crystal; space group; system; theory; remark; result
GaAlN₂; R3m, no. 160; (0001) biaxial strain, ε∥ = +3%, ε⊥ = 0; PBE; -; "hole effective mass (harmonic mean over directions) 0.439 m0; E(ε) − E(0) 27.36 meV per atom; average of the two in-plane principal stresses (tension taken as positive) 12.35 GPa"
alpha-quartz SiO2; P3221; +1.2% biaxial strain in the (0001) plane; PBEsol; doubtful; hole effective mass (harmonic mean over directions) 3.356 m0
MgGe₃O₇; C2, no. 5; -; r²SCAN; -; hole effective mass (harmonic mean over directions) 3.944 m0
Na₂CoSnO₄; C2/m, no. 12; ε_biax = +2% in the (001) plane; r2SCAN+rVV10; doubtful; hole effective mass (harmonic mean over directions) 7.836 m0
YAlN₂; R3̄m, no. 166; -; AM05; -; "hole effective mass (harmonic mean over directions) 0.438 m0; Hill shear modulus 107.6 GPa; Hill Young's modulus EH 272.6 GPa; stiffness matrix element C11 349.7 GPa; stiffness matrix element C12 130.2 GPa"
NaAgH₂O₂; Pma2, no. 28; ε_biax = -1.2% in the (010) plane; PBEsol; doubtful; hole effective mass (harmonic mean over directions) 2.692 m0
In₃GaSe₂S₂; P3m1, no. 156; ε_biax = -3% in the (0001) plane; PBEsol+D3(BJ); -; hole effective mass (harmonic mean over directions) 0.291 m0
BaPbSn2O6; Amm2; -1% biaxial strain in the (001) plane; PBE; -; hole effective mass (harmonic mean over directions) 1.565 m0
Bi5SbTe9; -; sheet; optB88-vdW; -; hole effective mass (harmonic mean over directions) 0.534 m0
HfWO₅; C2, no. 5; -; PBEsol; doubtful; hole effective mass (harmonic mean over directions) 3.032 m0
zinc-blende AlP; F4̄3m, no. 216; ε_biax = -0.8% in the (001) plane; PBE; -; "hole effective mass (harmonic mean over directions) 0.372 m0; E(ε) − E(0) 1.121 meV per atom; average of the two in-plane principal stresses (tension taken as positive) -1.040 GPa"
Ga₂Al₃As₅; R3m, no. 160; ε_biax = -4.5% in the (101̄0) plane; PBE; -; "hole effective mass (harmonic mean over directions) 0.159 m0; E(ε) − E(0) 44.04 meV per atom; average of the two in-plane principal stresses (tension taken as positive) -6.880 GPa"